## hcp-Ru STGB (10-11)[1-210] with C solute, area per solute atom of 0.66 nm²
DFT-PBEsol results
remark: the same calculation in r2SCAN missed its lab check
segregation energy at the most stable site, relative to an interstitial site in bulk Ru (negative = favorable segregation): -0.45 eV